First-principles data

BaNd2CoO5 [#71] by PBEsol+SOC => total magnetic moment per atom 0.9 μ_B/atom
Pb2RuBiO6 [#14], (001) slab, d_slab = 16.6 Å by vdW-DF2 (remark: not the ground state) => total magnetic moment per atom 0.3 μ_B/atom
SrRh2O6 [#162], (11-20) slab, d_slab = 7.8 Å by r²SCAN+D3(BJ)-ATM => total magnetic moment per atom 0.1 μ_B/atom
CoNiCu4 [#156], (11-20) slab, d_slab = 7.5 Å by r2SCAN meta-GGA => total magnetic moment per atom 0.4 μ_B/atom
NaTbSe2 [R-3m] by DFT (PBEsol) => total magnetic moment per atom 1.5 μ_B/atom
CuMoO4 (copper molybdate) [#63] by DFT (PBEsol) => total magnetic moment per atom 0.2 μ_B/atom
zircon-type praseodymium chromate(V) by DFT (PBEsol) => total magnetic moment per atom 0.5 μ_B/atom
Pt6Ni2Al [#12] by DFT (PBEsol) => total magnetic moment per atom 0.1 μ_B/atom
Y2TiMnGa2B [Cm] by r²SCAN+rVV10 => total magnetic moment per atom 0.4 μ_B/atom
BaCrS3 [#194], (10-10) slab, d_slab = 22.8 Å by HSE06 hybrid DFT => total magnetic moment per atom 0.4 μ_B/atom
Cs2NiCl5 [#107] by r2SCAN meta-GGA => total magnetic moment per atom 0.1 μ_B/atom
CuFeCoSn2 [#51] by r2SCAN meta-GGA => total magnetic moment per atom 0.7 μ_B/atom